* Cu2MnGaSe4 in No. 121, neutral Cu vacancy, 32-atom cell, chemical potentials of the pure elements: PBEsol E_f 0.77 eV
* Pt5NiGeSi2 in C2, neutral Pt-on-Ge antisite, 36-atom cell, from the pure elements: r²SCAN (remark: doubtful) E_f 1.83 eV
* ZrMoAl6 in No. 123, neutral Mo vacancy, 32-atom cell, chemical potentials of the pure elements: r2SCAN+D3(BJ) E_f 1.82 eV
* Zr6TiBi2 in No. 157, neutral Bi vacancy, 27-atom cell, chemical potentials of the pure elements: LDA (remark: doubtful: it includes the strain energy of another functional's geometry) E_f 3.89 eV
* Mg3PdCu in Cmcm, neutral Mg-on-Cu antisite, 30-atom cell, from the pure elements: HSE06 (remark: doubtful: it includes the strain energy of another functional's geometry) E_f 0.38 eV
* Ti3TaNb2Ru6 in No. 164, neutral Ru vacancy (next to 4 Nb and 4 Ti), 36-atom cell, chemical potentials of the pure elements: r²SCAN E_f 1.18 eV
* CaRhSiN in No. 129, neutral Si vacancy, 32-atom cell, chemical potentials of the pure elements: HSE06 (remark: doubtful: it includes the strain energy of another functional's geometry) E_f 6.16 eV
* Ni3CuAl4 in No. 229, neutral Cu vacancy, 32-atom cell, chemical potentials of the pure elements: vdW-DF2 (remark: doubtful: it includes the strain energy of another functional's geometry) E_f -0.38 eV